First-principles data

When VTi2AlO6 (space group P1) is calculated with r²SCAN+U, the Al RMS displacement per axis at 298 K is 0.062 angstrom, the Ti RMS displacement per axis at 298 K is 0.061 angstrom, the V RMS displacement per axis at 298 K is 0.060 angstrom and the O RMS displacement per axis at 298 K is 0.068 angstrom.

When InSbSe (space group Cm) is calculated with r²SCAN+rVV10, the In RMS displacement per axis at 298 K is 0.125 angstrom, the Sb RMS displacement per axis at 298 K is 0.116 angstrom and the Se RMS displacement per axis at 298 K is 0.126 angstrom.

When SrSi7P10 (space group P1) is calculated with r²SCAN, the Sr RMS displacement per axis at 298 K is 0.169 angstrom, the Si RMS displacement per axis at 298 K is 0.083 angstrom and the P RMS displacement per axis at 298 K is 0.088 angstrom.

When GaMn2ZnO6 (space group P1) is calculated with r²SCAN+U, the Zn RMS displacement per axis at 298 K is 0.077 angstrom, the Mn RMS displacement per axis at 298 K is 0.057 angstrom, the Ga RMS displacement per axis at 298 K is 0.063 angstrom and the O RMS displacement per axis at 298 K is 0.071 angstrom.

When MnZnTe2 (space group P-4m2) is calculated with r²SCAN+rVV10, the Zn RMS displacement per axis at 298 K is 0.138 angstrom, the Mn RMS displacement per axis at 298 K is 0.137 angstrom and the Te RMS displacement per axis at 298 K is 0.124 angstrom.

When GaBeCuSe3 (space group Cm) is calculated with r²SCAN, the Cu RMS displacement per axis at 298 K is 0.118 angstrom, the Be RMS displacement per axis at 298 K is 0.102 angstrom, the Ga RMS displacement per axis at 298 K is 0.093 angstrom and the Se RMS displacement per axis at 298 K is 0.088 angstrom.

When V4MnCoO12 (space group P1) is calculated with r²SCAN+U, the Co RMS displacement per axis at 298 K is 0.089 angstrom, the Mn RMS displacement per axis at 298 K is 0.092 angstrom, the V RMS displacement per axis at 298 K is 0.091 angstrom and the O RMS displacement per axis at 298 K is 0.121 angstrom.

When ordered ZnTe0.2Se0.8 (space group R3m) is calculated with r²SCAN, the Zn RMS displacement per axis at 298 K is 0.116 angstrom, the Te RMS displacement per axis at 298 K is 0.106 angstrom and the Se RMS displacement per axis at 298 K is 0.099 angstrom.

When VTiO4 (space group Pmn2_1) is calculated with r²SCAN+U, the Ti RMS displacement per axis at 298 K is 0.064 angstrom, the V RMS displacement per axis at 298 K is 0.061 angstrom and the O RMS displacement per axis at 298 K is 0.080 angstrom.

When NH4F·NH3 (space group Pca2_1) is calculated with r²SCAN+rVV10, the N RMS displacement per axis at 298 K is 0.189 angstrom, the H RMS displacement per axis at 298 K is 0.225 angstrom and the F RMS displacement per axis at 298 K is 0.179 angstrom.

When MnMgCu2S4 (space group I-42m) is calculated with r²SCAN, the Cu RMS displacement per axis at 298 K is 0.127 angstrom, the Mg RMS displacement per axis at 298 K is 0.127 angstrom, the Mn RMS displacement per axis at 298 K is 0.111 angstrom and the S RMS displacement per axis at 298 K is 0.115 angstrom.

When Ga2BaSiSe6 (space group P1) is calculated with r²SCAN+rVV10, the Ba RMS displacement per axis at 298 K is 0.149 angstrom, the Ga RMS displacement per axis at 298 K is 0.106 angstrom, the Si RMS displacement per axis at 298 K is 0.099 angstrom and the Se RMS displacement per axis at 298 K is 0.111 angstrom.